Compound; Space group; Theory; Result
BaLaN4; C2; r²SCAN; "ε2 at 3 eV excluding the intraband (Drude) term 7.0; ε2 at 5 eV excluding the intraband (Drude) term 2.5"
BaSrZn2; #123; r²SCAN; "ε2 at 0.5 eV excluding the intraband (Drude) term 68; ε2 at 0.75 eV excluding the intraband (Drude) term 45; ε2 at 1 eV excluding the intraband (Drude) term 27; ε2 at 1.25 eV excluding the intraband (Drude) term 15; ε2 at 1.5 eV excluding the intraband (Drude) term 11; ε2 at 2 eV excluding the intraband (Drude) term 11"
Mg2Pt6B; #123; r²SCAN; "ε2 at 3 eV excluding the intraband (Drude) term 9.3; ε2 at 5 eV excluding the intraband (Drude) term 5.4"
MgTiIr2; #123; r²SCAN; "ε2 at 3 eV excluding the intraband (Drude) term 18; ε2 at 5 eV excluding the intraband (Drude) term 15"
Sc3ZrS4; #13; r²SCAN; "ε2 at 3 eV excluding the intraband (Drude) term 1.4; ε2 at 5 eV excluding the intraband (Drude) term 4.6"
Ca3Sc2Bi4; #12; r2SCAN+rVV10; "ε2 at 0.5 eV excluding the intraband (Drude) term 2.8; ε2 at 0.75 eV excluding the intraband (Drude) term 3.4; ε2 at 1 eV excluding the intraband (Drude) term 8.0; ε2 at 1.25 eV excluding the intraband (Drude) term 13; ε2 at 1.5 eV excluding the intraband (Drude) term 16; ε2 at 2 eV excluding the intraband (Drude) term 15"
CaScAgIn; #216; r²SCAN; "ε2 at 3 eV excluding the intraband (Drude) term 9.6; ε2 at 5 eV excluding the intraband (Drude) term 7.1"
YCu6Al6; #71; r²SCAN; "ε2 at 0.5 eV excluding the intraband (Drude) term 65; ε2 at 0.75 eV excluding the intraband (Drude) term 38; ε2 at 1 eV excluding the intraband (Drude) term 25; ε2 at 1.25 eV excluding the intraband (Drude) term 29; ε2 at 1.5 eV excluding the intraband (Drude) term 24; ε2 at 2 eV excluding the intraband (Drude) term 20"
L12 CrPt3; #221; r²SCAN; "ε2 at 0.5 eV excluding the intraband (Drude) term 90; ε2 at 0.75 eV excluding the intraband (Drude) term 106; ε2 at 1 eV excluding the intraband (Drude) term 80; ε2 at 1.25 eV excluding the intraband (Drude) term 54; ε2 at 1.5 eV excluding the intraband (Drude) term 38; ε2 at 2 eV excluding the intraband (Drude) term 25"
LiCaSnN; #107; r²SCAN; "ε2 at 3 eV excluding the intraband (Drude) term 7.5; ε2 at 5 eV excluding the intraband (Drude) term 6.3"
dibarium nitride (Ba2N); #164; r2SCAN+rVV10; "ε2 at 0.5 eV excluding the intraband (Drude) term 2.6; ε2 at 0.75 eV excluding the intraband (Drude) term 8.3; ε2 at 1 eV excluding the intraband (Drude) term 3.9; ε2 at 1.25 eV excluding the intraband (Drude) term 1.9; ε2 at 1.5 eV excluding the intraband (Drude) term 1.7; ε2 at 2 eV excluding the intraband (Drude) term 4.6"
Ba2CaAg3Sn4; P-4m2; r²SCAN; "ε2 at 3 eV excluding the intraband (Drude) term 8.5; ε2 at 5 eV excluding the intraband (Drude) term 5.2"